α-cristobalite SiO2(101) with 4.9 single silanols per nm², surface O atom (bonded to H and Si, and to Hf of the adsorbate; level with the adsorbate-free surface's top heavy atom) beside the adsorbed product of the step O-HfCl3* + O → O-HfOCl2* + Cl (earlier: HfCl4 binds at O-H and loses Cl as HCl), coverage 0.61 per nm² | HSE06 ΔSCF on r2SCAN+rVV10 geometries (remark: its lab check passed, but had no case like this; the product may have lower forms) | O 1s binding energy (referenced to the vacuum level of the adsorbate-free surface, calibrated to one measured line): 539.98 eV | XPS chemical shift of O 1s from the substrate component: 2.03 eV
hydroxylated α-Al2O3(0001) termination with 15.3 μ-OH/nm² | PBEsol ΔSCF on r2SCAN+rVV10 geometries | O 1s core-level binding energy of an interior atom about 4 Å below the surface (relative to vacuum, calibrated against one experimental peak): 534.34 eV
bare (-111) surface of monoclinic HfO2, surface O atom (bonded to 2 Hf, and to Ga of the adsorbate; level with the adsorbate-free surface's top heavy atom) beside intact adsorbed GaMe3, coverage 0.76 per nm² | HSE06 ΔSCF on r2SCAN+rVV10 geometries (remark: its lab check passed, but had no case like this) | O 1s binding energy (referenced to the vacuum level of the adsorbate-free surface, calibrated to one measured line): 534.86 eV | XPS chemical shift of O 1s from the substrate component: -0.62 eV
hydroxylated monoclinic ZrO2(-111) slab carrying 2.3 terminal OH groups, 2.3 bridging OH groups and 2.3 H2O molecules per square nanometer of surface, surface O atom (bonded to 3 Zr; 2.3 Å below the surface's top heavy atom; one of 6 alike) | HSE06 ΔSCF on r2SCAN+rVV10 geometries (remark: its lab check passed, but had no case like this) | binding energy E_b of the oxygen 1s level with respect to the vacuum level on a scale anchored to one measured peak: 534.16 eV | XPS chemical shift of O 1s from the substrate component: -0.35 eV